First-principles data

| formula | space group | system | method | remark | result |
|---|---|---|---|---|---|
| Co | Fm-3m | cleavage along the (111) plane, cut between atomic planes 2.00 Å apart | r2SCAN on rescaled PBEsol geometries | not checked against measurements | relaxed W_sep (1×1 cell, total for the two surfaces) 4.85 J/m2; unrelaxed work of separation (both surfaces combined) 4.96 J/m2; ideal cleavage strength (rigid separation, estimated at the opening where the PBEsol stress peaks) 38.5 GPa |
| loss of one H atom from adsorbed CH3C(CH3)N to the Co/Si-terminated CoSi(100) surface, leaving CH3C(CH2)N* and H* | - | - | harmonic transition-state theory on optB88-vdW//rev-vdW-DF2 | the same calculation in rev-vdW-DF2 missed its lab check on barriers | log10(k_1/s⁻¹), forward step, T = 200 °C 2.7; log10(k_1/s⁻¹), forward step, T = 300 °C 4.3; log10(k_1/s⁻¹), forward step, T = 400 °C 5.4; log10 of the backward rate constant in site⁻¹ s⁻¹ at 300 °C and unit coverages 9.6 |